{"formula": "As3 Hg2 P1", "sg": "P21, monoclinic", "xc": "DFT-HSE06", "remark": "with a line 77% as strong at 55 cm⁻¹", "position of the strongest Raman peak above 50 cm⁻¹ (HSE06) [cm-1]": 79}